Calculated properties

Task: estimate the r2SCAN+U+rVV10 result for Br2Cl4MoTi in #12.
Answer: net moment 0.00 μB per atom

Q: What does PBE give for RuScZn6 in #225?
A: The net moment is 0.15 μB per atom.